a mean-field microkinetic model on optB88-vdW//rev-vdW-DF2 (worse than guessing on published processes) gives thermally activated ALD of NiSi on Ni/Si-terminated NiSi(111) with Ni[MeC(NMe)2]2 in the first half-cycle and Si3H8 in the second (doses: 10 Pa for 2 s then 100 Pa for 10 s, with 5 s purges, Me-amd: N,N'-dimethylacetamidinate) (remark: this model missed its lab check; growth from the precursor alone may be false; the precursor already loosens a ligand as it lands; the model has no sink for the precursor's carbon, so any that stays limits growth; saturation is unsure, as dense layers rebuild the surface; unlimited, CVD-like growth from an endless supply of gas, off the film's composition, with solid C favoured; the precursor alone deposits more if its residues can form a compound; not yet steady) a net Ni growth per cycle (200 °C) of 1.0 atoms/nm² and a net Si growth per cycle (200 °C) of 2.0 atoms/nm².
a mean-field microkinetic model on optB88-vdW//rev-vdW-DF2 (worse than guessing on published processes) gives thermal atomic layer deposition of Ni2Si on the Ni-terminated (100) surface of δ-Ni2Si (lattice parameters b < a < c) by sequential exposure to Ni(CO)4 and SiH2I2 (doses: 10 Pa for 2 s then 100 Pa for 10 s, with 5 s purges) (remark: this model missed its lab check; growth from the precursor alone may be false; the model has no sink for the precursor's carbon, so any that stays limits growth; some by-products' volatility is assumed; saturation is unsure, as dense layers rebuild the surface; unlimited, CVD-like growth from an endless supply of gas, off the film's composition, with solid C favoured) a net Ni growth per cycle (200 °C) of 130000 atoms/nm² and a net Si growth per cycle (200 °C) of 270000 atoms/nm².
a mean-field microkinetic model on r2SCAN+rVV10//rev-vdW-DF2 (worse than guessing on published processes) gives thermal atomic layer deposition of Ni on Ni(111) from Ni(CO)4 and CH3OH, with Ni(CO)4 dosed first (doses: 10 Pa for 2 s then 100 Pa for 10 s, with 5 s purges) (remark: this model missed its lab check; the model has no sink for the precursor's carbon, so any that stays limits growth; unlimited, CVD-like growth from an endless supply of gas, with solid C favoured; not yet steady) a net Ni growth per cycle (300 °C) of 34000 atoms/nm².